Simulation summary

Within r²SCAN+rVV10//rev-vdW-DF2, N(CH3)2* + NH3* → HN(CH3)2* + NH2* on Mo(110) (remark: not checked against measurements) is found to have a ΔEr (each adsorbed species calculated separately) of -0.08 eV. cleavage of the Al–CH3CH(CH2)CH3 bond in adsorbed Al(CH3CH(CH2)CH3)(CH2CHCH2), yielding Al(CH2CHCH2)* + CH3CH(CH2)CH3*, on Al/Ir-terminated IrAl(110) was studied in r²SCAN+rVV10//rev-vdW-DF2 (remark: this method puts whole depositions too far uphill), where its ΔEr (each adsorbed species calculated separately) equals 0.35 eV. Within optB88-vdW//r²SCAN+rVV10, the reaction Ru(tmm)(CO)3 → Ru(tmm)(CO)2* + CO* (Ru(tmm)(CO)3 = tricarbonyl(trimethylenemethane)ruthenium) at a full inhibitor layer of pyridine (bound by pyridine → C5H4N* + ½ H2; 4.7 per nm²) on bare W(110) (1.48 nm² cell) (remark: not checked against measurements; the inhibitors move aside, over an unknown barrier) is found to have a reaction energy with the products still adsorbed, referenced to the separated reactants of 0.14 eV. Within optB88-vdW//rev-vdW-DF2, the reaction PhEt* → cyclo[C(CHCH3)CHCHCHCHCH]* + H* on Ru(0001) (PhEt: ethylbenzene) (remark: not checked against measurements) is found to have a ΔEr (each adsorbed species calculated separately) of -0.54 eV. Within RPBE//rev-vdW-DF2, the IrSi(011) surface step from Ir(CH2CHCH2)2* + H* to Ir(CH2CHCH2)* + CH3CHCH2* (terminating layer Si, crystal axes b < a < c) (remark: this method puts whole depositions too far uphill) is found to have a ΔEr (each adsorbed species calculated separately) of -0.69 eV. Within ωB97M-V//r²SCAN+rVV10, the reaction NH2* + benzotriazole → C6H4N3* + NH3 on amorphous Si3N4 film surface with NH2 and NH site densities of 4.3 and 4.3 nm⁻², respectively (1.16 nm² of surface per supercell) (remark: not checked against measurements; its edge-sharing tetrahedra may be unusually reactive; one patch of a glass that a learned potential made; the slab has a lower form) is found to have a reaction energy with the products still adsorbed, referenced to the separated reactants of -0.71 eV, a reaction energy from the separated reactants to the separated products of -0.19 eV and a by-product desorption energy of 0.52 eV. Within RPBE//r²SCAN+rVV10, the reaction GeH2* → GeH* + H* (decomposition of an adsorbed fragment; the group's H moves to a surface Ge atom that is bonded to its site) bridging neighbouring atoms of two dimers in one row (Si and Si) on otherwise clean Si0.5Ge0.5(001)(2×1) of an unrelaxed epilayer lattice-locked to silicon, −2.0% biaxial strain (slab model with a 2.36 nm² lateral cell) (remark: not checked against measurements; a state with two lone dangling bonds may have a lower, spin-polarized form; one random arrangement of the alloy; other bonds change too) is found to have an energy of the products relative to the reactants of -0.10 eV. Within RPBE//rev-vdW-DF2, the reaction Si(CH3)(OC(CH3)(CHC(CH3)(O)))* → SiOC(CH3)(CHC(CH3)(O))* + CH3* on Ir(111) (remark: not checked against measurements) is found to have a ΔEr (each adsorbed species calculated separately) of 0.89 eV. Within HSE06-D3(BJ)//r²SCAN+rVV10, the reaction Cl* + H* → HCl(g) (recombinative desorption) at the two atoms of one dimer (Si-Cl and Si-H) on Si(001)-(2×1) with H on the surrounding sites and one Sn atom in the nearest non-bonded equivalent top-layer site (slab model with a 2.36 nm² lateral cell) (remark: not checked against measurements) is found to have an overall reaction energy, products separated of 3.03 eV. Within HSE06-D3(BJ)//r²SCAN+rVV10 with a CCSD(T) cluster correction, the reaction BH3(g) → BH2* + H* (dissociative adsorption) at the two atoms of one dimer (bare Si and bare Si) on otherwise hydrogen-covered silicon (001)-(2×1) surface (slab model with a 2.36 nm² lateral cell) (remark: not checked against measurements) is found to have an overall reaction energy, from the separated reactants to the product of -2.11 eV. Within RPBE//rev-vdW-DF2, CoCl2* + H* → CoCl* + HCl* on Co(0001) (remark: this method puts whole depositions too far uphill) is found to have a ΔEr (each adsorbed species calculated separately) of 1.38 eV. the reaction RhF6* + H* → RhF5* + HF* on Si-terminated MnP-type RhSi(011) (axes b < a < c) was studied in optB88-vdW//rev-vdW-DF2 (remark: this method puts whole depositions too far uphill), where its ΔEr (each adsorbed species calculated separately) equals -1.07 eV.